Calculated properties

wurtzite GaN (P63mc), F on N's site next to P on N's site, charge 0, atom: F with 3 Ga at 1.91 to 2.46 Å, part of the defect by r²SCAN → Bader charge of F (ground state) -0.83 e
clean p(2×2) Ge(100) with tilted (buckled) surface dimers and adsorbed GeCl4, coverage 0.78 per nm², intact by r2SCAN+rVV10 (remark: at best metastable, as a reacted form is lower in r2SCAN+rVV10) → shortest nonbonded distance from adsorbate Cl to surface Ge 3.12 Å, largest change in Ge-Cl bond length on adsorption 0.023 Å
Mo cluster with 6 atoms on Cu(100), lowest heaped or upright form by r2SCAN+rVV10 → shortest Mo-Mo distance within the cluster 2.30 Å, shortest distance to a surface Cu atom 2.47 Å, net Bader charge on the cluster 1.18 e, net Hirshfeld spin moment on the cluster 0.9 μB, adhesion energy against the free cluster frozen in this shape (positive if bound) 11.62 eV
monoclinic ZrO2 (P21/c), Ce_Zr center by DD-RSH-CAM (remark: the carriers may be the host's own; a charge may not be stable; not checked against measurements) → highest stable charge 2 e
InGaZnO4 in a low-density amorphous state at 5.53 g/cm³, Ga atom (bonded to 4 O; 2.86 Å from the defect) at interstitial H (charge -1; as a hydroxyl; nearest metals Ga at 2.4 Å, In at 2.8 Å, In at 2.8 Å, Ga at 2.9 Å and Zn at 2.9 Å) by r²SCAN (remark: not checked against measurements; a learned potential made the glass; it may ionize in a larger cell; metals trap two of the electrons, and in HSE06 such forms are almost never as stable as charge +1; includes a lasting rearrangement of the glass; without the cell's charged background, about 0.2 eV higher per unit of positive charge; with the core hole its sign may differ) → initial-state Ga 1s binding-energy shift (relative to its element's mean in the defect-free film) -0.46 eV, initial-state Ga 1s binding-energy shift (relative to the same atom without the defect) -0.24 eV
wurtzite AlN with zirconium substituted on 12.5% of cation sites and a compensating cation-vacancy concentration of 4.17% of cation sites, stress-free, one quasi-random Al40Zr6N48 cell by PBEsol (remark: the same calculation in r2SCAN+rVV10 missed its lab check) → electromechanical coupling kt² 16.6 %
intermetallic Au2InGa2 (P63/mmc) by PBEsol (remark: not checked against measurements) → product ρλ of resistivity and mean free path (constant mean free path, along a) 10.2 ×10⁻¹⁶ Ω m², product ρλ of resistivity and mean free path (constant mean free path, along c) 17.8 ×10⁻¹⁶ Ω m², product ρλ of resistivity and mean free path (constant mean free path, averaged over directions) 11.9 ×10⁻¹⁶ Ω m²
gaseous GeH2(NH2), name: amidodihydridogermanium by ωB97M-V//ωB97X-D3(BJ) (remark: not checked against measurements) → vertical ionization energy 7.78 eV, adiabatic ionization energy 6.81 eV, vertical electron affinity 0.62 eV, adiabatic electron affinity 1.40 eV, anion vertical detachment energy 2.17 eV
β-Si3N4(10-10) with 4.5 NH2/nm² and 4.5 NH/nm², band of the antisymmetric N-H stretch of hydrogen-bonded NH2 bonded to Si (6 modes per cell), 1.3 nm² cell by r2SCAN+rVV10 (remark: such values missed their lab check in r2SCAN+rVV10; rough for a hydrogen-bonded group) → anharmonic wavenumber (Morse estimate) 3372 cm-1
P–Co pair (neutral atoms, isolated), lowest electronic state found, spin-unrestricted by scalar-relativistic CCSD(T) (remark: unlike r2SCAN's) → net number of unpaired spins (1.2 Å apart) 0.00, net number of unpaired spins (1.6 Å apart) 0.00
Ru (0001), bare, reaction SiMe2(nBu)(NMe2) → SiMe2(nBu)* + NMe2* (SiMe2(nBu)(NMe2) = butyl(dimethylamino)dimethylsilane), 1.01 nm² cell by optB88-vdW//r2SCAN+rVV10 (remark: r2SCAN+rVV10 missed its lab check on barriers; a lower path may exist; crowded by its periodic images) → activation barrier (from the adsorbed state) 1.18 eV, transition-state energy (relative to the separated reactants) -0.34 eV
TiN(001)/a-SiO2/TiN(001) stack with 1.7 extra O atoms per nm², O atom (bonded to 2 Si at 1.64 to 1.68 Å and 1 Ti at 2.49 Å; 2.4 Å into the amorphous SiO2 from the electrode's outer plane) in a stack by r²SCAN (remark: one small model of the interface) → Bader charge of O (ground state) -1.68 e, gain of electrons on the atom with a core hole (in the bands within about 1 eV of the Fermi level) 0.00
gas-phase bond fission of GeBrI3 yielding GeBrI2 + I by CCSD(T)//ωB97X-D3(BJ) (remark: not checked against measurements) → bond dissociation energy at 0 K 2.30 eV
ordered Hf0.5Zr0.5O2 (Pc), La_Zr center, polar orthorhombic phase, Hf and Zr in alternate (001) planes, charge +2, spin 3/2, about C1 symmetry, nucleus: La with 8 O at 2.29 to 2.91 Å, part of the defect, 4.7 Å from the atom with the most spin by PBEsol on HSE06 geometries (remark: a lower, rearranged state exists; the ground state is unsure; the defect's images may have set the spin's place; the isotropic part lacks core polarization) → isotropic ¹³⁹La hyperfine coupling a 26.7 MHz, axial ¹³⁹La hyperfine coupling b (A∥ = a + 2b) 14.9 MHz
Rb–Pd pair (neutral atoms, isolated), lowest electronic state found, spin-unrestricted by scalar-relativistic r2SCAN → net number of unpaired spins (0.8 Å apart) 1, net number of unpaired spins (0.9 Å apart) 1, net number of unpaired spins (1 Å apart) 1, net number of unpaired spins (1.1 Å apart) 1, net number of unpaired spins (1.2 Å apart) 1, net number of unpaired spins (1.3 Å apart) 1
amorphous InGaZnO_x (In/Ga/Zn molar ratio 10/1/1), In atom (bonded to 5 O; to 6 O without the defect; 2.36 Å from the defect) at an O vacancy holding one H (charge +1; as H on metal; the missing O was bonded to 3 In; nearest metals In at 2.1 Å, In at 2.3 Å, In at 2.4 Å, In at 2.9 Å and Zn at 3.2 Å) by HSE06 on r2SCAN geometries (remark: such values missed their lab check, which had only other elements; a learned potential made the glass) → quadrupole coupling C_Q of ¹¹⁵In -224 MHz
wurtzite Zn0.67Mg0.33O with Ga on 12.5% of the cation sites and compensating vacancies on 6.25% of the cation sites, stress-free, one quasi-random Zn23Mg16Ga6O48 cell by r²SCAN (remark: not checked against measurements) → longitudinal sound speed along c at open circuit 6.20 km/s
imidazole adsorbed on amorphous SiO2 with 4.1 OH per nm², coverage 0.69 per nm², intact by r2SCAN+rVV10 (remark: one small patch, and a learned potential made the glass; the surface is metastable, as it has a lower form) → shortest hydrogen bond (O-H···N, from the surface's H to the acceptor) 1.60 Å, largest change in C-N bond length on adsorption -0.010 Å
non-crystalline Ta3N5, reaction Ta-N + H2O → Ta-OH + H-N of one molecule with one Ta-N bond, at one 2.06 Å bond picked for a low transition state, with the attacked Ta bonded to 6 N, and the leaving N to 3 Ta at angles of 103° and 119° to the bond by PBE0-D3(BJ) on r2SCAN+rVV10 geometries (remark: barely checked against measurements; a learned potential made the glass; other bonds change too; probably about 0.2 eV too low, to judge by coupled cluster on molecules; the search is unsure in glasses with a metal; includes the molecule's move from another atom, where it may react more easily; the attacked bond doesn't fully break) → activation barrier (from the molecule's lowest state beside the bond) 0.31 eV
Be–O pair (neutral atoms, isolated), lowest electronic state found, classical scattering by the repulsive part of the potential, O striking Be at rest, by laboratory energy by scalar-relativistic r2SCAN (remark: not checked against measurements) → nuclear stopping cross section (at 278 eV) 138 eV Å², nuclear stopping cross section (at 833 eV) 176 eV Å², nuclear stopping cross section (at 2775 eV) 204 eV Å², nuclear stopping cross section (at 8326 eV) 190 eV Å²
gaseous B(SMe)3, name: tris(methanethiolato)borane by ωB97M-V without VV10//ωB97X-D3(BJ) (remark: not checked against measurements) → mean static electronic polarizability 17.5 Å³
gas-phase abstraction reaction of RuCl4 with SiCl3 to give RuCl3 and SiCl4 by ωB97X-D3(BJ) (remark: a ground state's spin is unsure) → Ru-Cl distance (reacting bond in the first reactant) 2.16 Å, Ru-Cl Mayer bond order (reacting bond in the first reactant) 1.10, Hirshfeld charge on the Ru in the first reactant 0.51 e
gas-phase reaction RuCp2 + Si(OH)3(Si(OH)3) → Ru(Si(OH)3)Cp + Si(OH)3(cyclo[CHCHCHCHCH]), second reactant: a molecular model of an oxygen vacancy, which is an Si-Si bond; surface modeled: silica by PBE0-D3(BJ)//ωB97X-D3(BJ) (remark: not checked against measurements) → transition-state enthalpy at 298 K (relative to the separated reactants, singlet path, step 2 of 2) 129.0 kJ/mol
In-doped Si3Ge (P-4m2, 2.08% of Ge sites substituted, 2.5×10²⁰ cm⁻³), ordered alloy, periodic array of neutral dopants, at the undoped r2SCAN lattice, no spin-orbit coupling by TASK on r2SCAN geometries (remark: the same calculation in HSE06 missed its lab check) → optical effective mass (undoped host with as many holes in rigid bands) 0.286 m_e, unscreened plasma energy (undoped host with as many holes in rigid bands) 1.10 eV
W (110), bare, MoOCl4 adsorbed on a full inhibitor layer of ethanol (bound by EtOH → C2H5O* + ½ H2; 6.7 per nm²), less one molecule per cell,, 1.48 nm² cell, gas at 10 Pa by transition-state theory on optB88-vdW//r2SCAN+rVV10 (remark: not checked against measurements; the inhibitors move aside, over an unknown barrier; the reference layer relaxed to a lower form; with estimated vibrations) → log10 of the equilibrium fractional coverage by the intact molecule, ignoring reactions (400 °C) 0.0
intermediate of the gas-phase abstraction MoO2I2 + SiCl3 → MoO2I + SiCl3I, doublet, with both the old and the new bonds by PBE0-D3(BJ)//ωB97X-D3(BJ) (remark: not checked against measurements) → enthalpy at 298 K relative to the separated reactants -73.7 kJ/mol
Si(100)-(2×1), with one NH2 and one H on each dimer, and every NH2 on the same side of the row, etch step (*Si)2(*SiH)Si(NH2) + HF(g) → (*Si)2(*SiH)SiF + NH3(g) (HF replacing NH2), 1.18 nm² cell by transition-state theory on HSE06-D3(BJ)//r2SCAN+rVV10 with a ωB97M-V cluster correction (remark: r2SCAN+rVV10 missed its lab check on barriers) → log10 of the rate of crossing the barrier in s⁻¹ (from the gas at 1 Torr, per free site, 250 °C) 4.0, log10 of the rate of crossing the barrier in s⁻¹ (from the gas at 1 Torr, per free site, 600 °C) 3.2, log10 of the rate constant of crossing the barrier in s⁻¹ (from the adsorbed state, 25 °C) 5.1, log10 of the rate constant of crossing the barrier in s⁻¹ (from the adsorbed state, 250 °C) 8.2, log10 of the rate constant of crossing the barrier in s⁻¹ (from the adsorbed state, 600 °C) 9.9
amorphous InGaZnO_x (In/Ga/Zn molar ratio 1/2/1), O atom (neighbours Ga at 1.86 Å (which has 3 O), Ga at 1.89 Å (5 O), Zn at 1.93 Å (4 O); 2.48 Å from the defect) at an O vacancy (charge 0; the missing O was bonded to 2 Ga and 1 Zn; nearest metals Ga at 1.5 Å, Ga at 1.6 Å, Zn at 2.1 Å, Zn at 3.4 Å and Ga at 3.5 Å) by r²SCAN (remark: such values missed their lab check; a learned potential made the glass; the sign means little, as η is near 1) → quadrupole coupling C_Q of ¹⁷O -5.43 MHz, field-gradient asymmetry η 1
amorphous gallium-zinc oxide (1:1 Ga:Zn), O atom (bonded to 1 Ga and 3 Zn; to 4 Zn without the defect; 2.61 Å from the defect) at interstitial H (charge -1; as H on metal; nearest metals Zn at 1.7 Å, Zn at 1.9 Å, Zn at 2.3 Å, Zn at 2.8 Å and Zn at 3.0 Å) by r²SCAN (remark: not checked against measurements; a learned potential made the glass; usually not the lowest form at this charge; includes a lasting rearrangement of the glass; without the cell's charged background, about 0.2 eV higher per unit of positive charge; with the core hole its sign may differ) → initial-state O 1s binding-energy shift (relative to its element's mean in the defect-free film) -0.41 eV, initial-state O 1s binding-energy shift (relative to the same atom without the defect) -0.20 eV
monoclinic HfO2 (P21/c), Rh_Hf center, net spin 1 μB at charge -2 and 0 μB at charge -3, in a metastable form at charge -3 by HISS (remark: a lower electronic state was found; such values missed their lab check) → vertical photoionization energy (electron release from charge -3) 3.12 eV
amorphous gallium-zinc oxide (5:1 Ga:Zn), Ga atom (neighbours O at 1.82, 1.83 and 1.84 Å; nearest metal Ga at 2.80 Å; 1.68 Å from the defect) at an O vacancy holding one H (charge 0; as H on metal; the missing O was bonded to 2 Ga and 1 Zn; nearest metals Ga at 1.7 Å, Ga at 1.8 Å, Zn at 2.4 Å, Ga at 2.9 Å and Ga at 3.1 Å) by LAK on r2SCAN geometries (remark: not checked against measurements; a learned potential made the glass; the isotropic part lacks core polarization; this form is never the stable one in HSE06) → isotropic ⁶⁹Ga hyperfine coupling 493 MHz, principal ⁶⁹Ga hyperfine value (smallest in size) 436 MHz, principal ⁶⁹Ga hyperfine value (middle in size) 441 MHz, principal ⁶⁹Ga hyperfine value (largest in size) 602 MHz
bond-breaking step that turns adsorbed Al(C2H5)Cl into adsorbed Al(C2H5) plus chlorine adatom on Al/Rh-terminated RhAl(110) by harmonic transition-state theory on rev-vdW-DF2 (remark: this method missed its lab check on barriers) → log10 of the forward rate constant in s⁻¹ (200 °C) 11.9, log10 of the forward rate constant in s⁻¹ (300 °C) 12.0, log10 of the forward rate constant in s⁻¹ (400 °C) 12.2, log10 of the backward rate constant in s⁻¹ (300 °C, per site at unit coverages) 11.9